Calculated properties

Within HSE06-D3(BJ)//r2SCAN+rVV10, the etch step (*Ge)GeCl3 + Br(g) → *Ge• + GeBrCl3(g) (Br• breaking the last Ge-Ge back bond; once the site has reacted with 2 Cl2) on Ge(100)-(2×1), with one Cl on each dimer atom (1.28 nm² cell) (remark: this method missed its lab check on barriers; includes the strain of a crowded layer; semilocal DFT tends to lower or remove radicals' barriers; without the halogen atom's spin-orbit coupling) is found to have a saddle-point energy relative to the separated reactants of 0.29 eV.